Computed values

| Formula | System | Method | Remark | Relative energy of the final state (zero: separated neutral site and H2 gas molecule) [eV] |
|---|---|---|---|---|
| regular Si-O bond near the interface of SiO2 on relaxed Si0.25Ge0.75(001) | 0.4 Å into the Si0.25Ge0.75 from interface 1, total charge 0, reaction: Si-O + H2 → Si-H + H-O | HSE06 hybrid DFT | one path at one site in one model; the products have a lower arrangement; not checked against measurements | 1.44 |